Within LAK ΔSCF on r2SCAN geometries, an O atom (neighbours Ga at 1.87 Å (which has 4 O), Zn at 2.04 Å (4 O), In at 2.25 Å (6 O), In at 2.25 Å (5 O); 3.89 Å from the defect) at an O vacancy holding one H (charge -1; as H on metal; the missing O was bonded to 2 In and 2 Zn; nearest metals Zn at 2.1 Å, In at 2.2 Å, In at 2.3 Å, Zn at 2.3 Å and Ga at 3.4 Å) in InGaZnO$_4$ in a low-density amorphous state at 5.24 g/cm³ (remark: not checked against measurements; a learned potential made the glass; it may ionize in a larger cell; metals trap two of the electrons, and in HSE06 such forms are almost never as stable as charge +1; without the cell's charged background, about 0.2 eV higher per unit of positive charge) is found to have an O 1s core-level shift (CLS) from the mean O binding energy in the pristine film of -0.13 eV. An O atom (of a hydroxyl; neighbours Ga at 1.90 Å (which has 4 O), Zn at 2.00 Å (4 O); H at 0.974 Å; 0.97 Å from the defect) at interstitial H (charge -1; as a hydroxyl; nearest metals Ga at 2.4 Å, Zn at 2.7 Å, Ga at 2.8 Å, Zn at 2.8 Å and Zn at 3.0 Å) in amorphous InGaZnO_x (In/Ga/Zn molar ratio 3/1/1) was studied in r2SCAN ΔSCF (remark: a learned potential made the glass; it may ionize in a larger cell; metals trap two of the electrons, and in HSE06 such forms are almost never as stable as charge +1; includes a lasting rearrangement of the glass; without the cell's charged background, about 0.2 eV higher per unit of positive charge), where its O 1s core-level shift (CLS) from the mean O binding energy in the pristine film equals 1.49 eV. An O atom (of a hydroxyl; neighbours In at 2.12 Å (which has 5 O), In at 2.21 Å (6 O), Zn at 2.36 Å (5 O); H at 0.984 Å; 0.98 Å from the defect) at interstitial H (charge +1; as a hydroxyl; nearest metals Ga at 2.5 Å, In at 2.5 Å, In at 2.5 Å, Zn at 2.7 Å and In at 3.3 Å) in amorphous InGaZnO_x (In/Ga/Zn molar ratio 4/1/1) was studied in r2SCAN ΔSCF (remark: a learned potential made the glass; without the cell's charged background, about 0.2 eV higher per unit of positive charge), where its O 1s core-level shift (CLS) from the mean O binding energy in the pristine film equals 1.73 eV. Within PBEsol ΔSCF on r2SCAN+rVV10 geometries, an O atom (bonded to H and S) of intact adsorbed MeSO3H on bare Ru(0001) slab (coverage 0.99 × 10¹⁴ cm⁻²) (remark: not checked against measurements; at best metastable, as a reacted form is lower) is found to have a core-level O 1s binding-energy shift (relative to O bonded to H and S in gaseous MeSO3H, after adding the adsorbate-free surface's work function) of -1.59 eV. Within HSE06 ΔSCF on r2SCAN geometries, an Al–H defect pair (Al$_{\mathrm{Hf}}$–H$_{\mathrm{i}}$) in ordered Hf$_{0.5}$Zr$_{0.5}$O$_2$ (Pc) (polar orthorhombic phase, Hf and Zr in alternate (001) planes, charge 0, atom: O with 1 Hf at 2.04 Å and 2 Zr at 2.05 to 2.16 Å, 1.8 Å from the defect) (remark: such values missed their lab check) is found to have an oxygen 1s core-electron binding energy minus its value at the same site in the defect-free lattice of -0.45 eV and a ΔE$_B$(O 1s) relative to the perfect-crystal O site average of -0.21 eV. Within r2SCAN ΔSCF, an O atom (neighbours Zn at 1.90 Å (which has 3 O), Zn at 1.96 Å (4 O), Zn at 1.97 Å (4 O), Zn at 2.00 Å (4 O); 2.68 Å from the defect) at an O vacancy (charge +2; the missing O was bonded to 1 In and 2 Zn; nearest metals In at 2.1 Å, Zn at 2.3 Å, Zn at 3.0 Å, Ga at 3.3 Å and Zn at 3.4 Å) in amorphous InGaZnO_x (In/Ga/Zn molar ratio 1/3/6) (remark: not checked against measurements; a learned potential made the glass; without the cell's charged background, about 0.2 eV higher per unit of positive charge) is found to have an O 1s core-level shift (CLS) from the mean O binding energy in the pristine film of 0.48 eV. Within r2SCAN ΔSCF on r2SCAN+rVV10 geometries, an O atom (bonded to H and C, and to Hf of the surface; donating an H bond to O) of intact adsorbed BuOH on amorphous HfO2 with 6.7 OH per nm² (coverage 0.84 per nm²) (remark: not checked against measurements; one small patch, and a learned potential made the glass) is found to have a core-level O 1s binding-energy shift (relative to O bonded to H and C in gaseous BuOH) of -1.14 eV, an initial-state part of the O 1s shift (relative to O bonded to H and C in gaseous BuOH) of 0.67 eV and a final-state (screening) part of the O 1s shift (relative to O bonded to H and C in gaseous BuOH) of -1.81 eV. An O atom (neighbours Zn at 1.92 Å (which has 4 O), In at 2.09 Å (6 O), In at 2.15 Å (5 O)) in amorphous In-Zn-O with In:Zn = 1:3 (defect-free, melt-quenched sample 1) was studied in LAK ΔSCF on r2SCAN geometries (remark: not checked against measurements; a learned potential made the glass), where its O 1s core-level shift (CLS) from the mean O binding energy in the pristine film equals -0.66 eV. An O atom (bonded to 1 Si at 1.53 Å; 0.0 Å from the defect's centre; 3.4 Å into the amorphous SiO2 from the interface at the Si face (0001) of 4H-SiC) at an O dangling bond (backed by one Si) (charge -1; 3.4 Å into the amorphous SiO2 from the interface at the Si face (0001) of 4H-SiC) in a stack of 4H-SiC slab with SiO$_2$-covered polar surfaces was studied in HSE06 ΔSCF (remark: atoms' shifts narrowly missed their lab check; one small model of the interface), where its O 1s CLS vs. mean BE inside defect-free a-SiO$_2$ equals -5.27 eV. An O atom (bonded to H and C, and to Ni of the surface) of intact adsorbed HCOOH on bare, unpassivated NiSi(010) (space group No. 62, Pnma setting, b shortest) (coverage 0.89 × 10¹⁴ cm⁻²) was studied in r2SCAN ΔSCF on r2SCAN+rVV10 geometries (remark: not checked against measurements; the thin slab distorts; the surface is metastable, as it has a lower form), where its O 1s CLS with the bare substrate's work function added, vs. gaseous HCOOH (O site bonded to H and C) equals -3.18 eV, its initial-state part of the O 1s shift (relative to O bonded to H and C in gaseous HCOOH, after adding the adsorbate-free surface's work function) equals 0.08 eV and its final-state (screening) part of the O 1s shift (relative to O bonded to H and C in gaseous HCOOH, after adding the adsorbate-free surface's work function) equals -3.26 eV. An O atom (in C2H4O2; bonded to H and C) of reacted acetic acid (turned into C3H7O2 (with CH3 from the slab, on Si)) on SiO$_2$(101) (α-cristobalite, OSiMe3: 2.4 nm⁻², OH: 2.4 nm⁻²) (coverage 0.61 × 10¹⁴ cm⁻²) was studied in HSE06 ΔSCF on r2SCAN+rVV10 geometries (remark: not checked against measurements; one of several forms of this termination; other products may be lower), where its O 1s core-level shift with respect to the O atom bound to H and C in gaseous AcOH equals -2.61 eV. An O atom (neighbours In at 2.04 Å (which has 5 O), In at 2.07 Å (4 O), In at 2.25 Å (4 O); 3.54 Å from the defect) at an O vacancy (charge 0; the missing O was bonded to 2 In and 1 Ga; nearest metals In at 1.8 Å, In at 2.3 Å, Ga at 2.6 Å, Ga at 3.0 Å and Ga at 3.3 Å) in amorphous In-Ga-Zn oxide (In:Ga:Zn = 3:2:1) was studied in LAK ΔSCF on r2SCAN geometries (remark: not checked against measurements; a learned potential made the glass; it may ionize in a larger cell), where its O 1s core-level shift (CLS) from the mean O binding energy in the pristine film equals -0.55 eV. An O atom (bonded to 2 Si at 1.61 Å with an angle of 141°; 3.0 Å into the amorphous SiO2 from the Si/SiO2 interface at the channel's upper face) in a stack of Al-doped HfO2/SiO2 on Si(001) was studied in HSE06 ΔSCF (remark: atoms' shifts narrowly missed their lab check; one small model of the interface), where its shift in oxygen 1s binding energy from the average for atoms inside the amorphous SiO$_2$ layer atop the channel equals -0.11 eV. Within HSE06 ΔSCF, an O atom (bonded to 1 Al at 1.70 Å and 1 Hf at 1.90 Å with an angle of 148°; 5.2 Å from the defect's centre; 0.6 Å into the amorphous Al2O3 from the interface) at interstitial H (charge -1; 0.1 Å into the amorphous HfO2 from the interface) in a stack of amorphous HfO$_2$/amorphous Al$_2$O$_3$ heterostructure (remark: atoms' shifts narrowly missed their lab check; one small model of the interface; includes a wider rearrangement of the stack) is found to have an O 1s CLS vs. the same atom with the defect absent of -0.88 eV. An O atom (neighbours Ga at 1.81 Å (which has 4 O), In at 2.12 Å (5 O), In at 2.16 Å (5 O); 3.39 Å from the defect) at an O vacancy (charge 0; the missing O was bonded to 4 In; nearest metals In at 1.9 Å, In at 2.1 Å, In at 2.3 Å, In at 3.0 Å and Ga at 3.2 Å) in amorphous In-Ga oxide (In:Ga = 3:1) was studied in LAK ΔSCF on r2SCAN geometries (remark: not checked against measurements; a learned potential made the glass; it may ionize in a larger cell), where its O 1s core-level shift (CLS) from the mean O binding energy in the pristine film equals -0.31 eV. Within HSE06 ΔSCF, an O atom (bonded to 1 H at 0.97 Å and 2 Si at 1.74 to 1.75 Å; bonded to the added H; 6.3 Å into the amorphous SiO2 from the interface) at interstitial H (charge +1; 6.7 Å into the amorphous SiO2 from the interface) in a stack of monoclinic-phase (001) HfO$_2$ on top of a-SiO$_2$ (remark: atoms' shifts narrowly missed their lab check; one small model of the interface) is found to have an O 1s CLS vs. the same atom with the defect absent of 4.27 eV. An O atom (neighbours Ga at 1.86 Å (which has 4 O), Zn at 1.95 Å (4 O), Zn at 2.07 Å (2 O), In at 2.43 Å (6 O); 3.3 Å from the defect) at an O vacancy holding one H (charge -1; as H on metal; the missing O was bonded to 2 In and 2 Zn; nearest metals In at 2.2 Å, In at 2.2 Å, Zn at 2.5 Å, Zn at 2.9 Å and Zn at 3.0 Å) in amorphous InGaZnO_x (In/Ga/Zn molar ratio 2/1/2) was studied in HSE06 ΔSCF on r2SCAN geometries (remark: not checked against measurements; a learned potential made the glass; it may ionize in a larger cell; metals trap two of the electrons, and in HSE06 such forms are almost never as stable as charge +1; includes a lasting rearrangement of the glass; without the cell's charged background, about 0.2 eV higher per unit of positive charge), where its O 1s core-level shift (CLS) from the mean O binding energy in the pristine film equals 0.51 eV. Within HSE06 ΔSCF on r2SCAN geometries, an O atom (neighbours Ga at 1.88 Å (which has 4 O), Ga at 2.02 Å (5 O), In at 2.17 Å (6 O)) in amorphous InGaZnO_x (In/Ga/Zn molar ratio 1/3/2) (defect-free, melt-quenched sample 3) (remark: not checked against measurements; a learned potential made the glass) is found to have an O 1s core-level shift (CLS) from the mean O binding energy in the pristine film of -0.29 eV. Within PBEsol ΔSCF on r2SCAN geometries, substitutional Pb on the Ga site (Pb$_{\mathrm{Ga}}$) in β-Ga$_2$O$_3$ (charge +1, on the Ga site with 6 O at 1.94 to 2.07 Å, atom: O with 2 Ga at 1.86 to 1.97 Å and 1 Pb at 2.11 Å, 2.1 Å from the defect) (remark: such values missed their lab check) is found to have an oxygen 1s core-electron binding energy minus its value at the same site in the defect-free lattice of 0.52 eV and a ΔE$_B$(O 1s) relative to the perfect-crystal O site average of 0.30 eV. A random atom in amorphous In-Ga-Zn oxide (In:Ga:Zn = 2:2:1) (defect-free) was studied in r2SCAN ΔSCF (remark: not checked against measurements; a learned potential made the glass), where its O 1s core-level shift (CLS) averaged over 64 sites and referenced to the mean O binding energy in the defect-free film equals 0.00 eV, its XPS binding-energy shift of O 1s from the oxygen average in the defect-free film (lowest value among 64 sites) equals -0.83 eV, its O 1s core-level shift (CLS) from the mean O 1s BE of the defect-free film, maximum across 64 sites equals 0.91 eV, its 1σ width of the O 1s core-level shift (CLS) distribution for 64 sites equals 0.44 eV, its relative O 1s binding energy (O mean in the defect-free film set to zero), mean across the 11 sites with 2 In + 1 Ga coordination equals -0.11 eV and its mean O 1s core-level binding-energy shift over the 5 sites bonded to 2 In, 1 Ga and 1 Zn (relative to the O mean in the defect-free film) equals -0.06 eV. An O atom (bonded to 2 Si at 1.61 to 1.63 Å with an angle of 166°; 1.6 Å from the defect's centre; 0.4 Å into the amorphous SiO2 from the interface) at a Si dangling bond (backed by two Si and one O) (charge 0; spin moment 1 μB; 0.8 Å into the Si0.75Ge0.25 from the interface) in a stack of SiO$_2$ on (001)-oriented Si$_{0.75}$Ge$_{0.25}$ strained to match the silicon lattice was studied in PBEsol ΔSCF on HSE06 geometries (remark: atoms' shifts narrowly missed their lab check; one small model of the interface; the alloy is an ordered stand-in; the mean of any spin-split line), where its O 1s CLS vs. the same atom with the defect absent equals -0.03 eV. Within HSE06 ΔSCF on r2SCAN+rVV10 geometries, an O atom (bonded to C, and to Si of the surface) of intact adsorbed acetic acid on bare β-Si3N4(0001) (coverage 0.67 per nm²) (remark: not checked against measurements; the surface is metastable, as it has a lower form; at best metastable, as a reacted form is lower) is found to have an O 1s core-level shift (CLS) from the line of O bound to C in gas-phase AcOH of -0.89 eV. Within r2SCAN ΔSCF, an O atom (neighbours Zn at 2.04 Å (which has 4 O), Zn at 2.05 Å (4 O), In at 2.11 Å (5 O), In at 2.16 Å (5 O); 2.51 Å from the defect) at an O vacancy holding two H (charge 0; as two H on metals; the missing O was bonded to 3 In and 1 Zn; nearest metals In at 2.0 Å, In at 2.5 Å, Zn at 2.5 Å, In at 2.7 Å and In at 2.8 Å) in amorphous In-Ga-Zn oxide (In:Ga:Zn = 5:1:3) (remark: not checked against measurements; a learned potential made the glass; includes a lasting rearrangement of the glass) is found to have an O 1s core-level shift (CLS) from the mean O binding energy in the pristine film of 0.21 eV. An O atom (bonded to 2 Si at 1.63 to 1.66 Å with an angle of 140°; 3.9 Å from the defect's centre; 0.8 Å into the amorphous SiO2 from the interface) at a Si dangling bond (backed by three Si, a centre of the Pb family) (charge 0; spin moment 1 μB; 0.9 Å into the Si from the interface) in a stack of SiO$_2$ film on the Si(111) substrate was studied in r2SCAN ΔSCF on HSE06 geometries (remark: atoms' shifts narrowly missed their lab check; one small model of the interface; the mean of any spin-split line), where its O 1s CLS vs. mean BE inside defect-free a-SiO$_2$ equals -1.06 eV.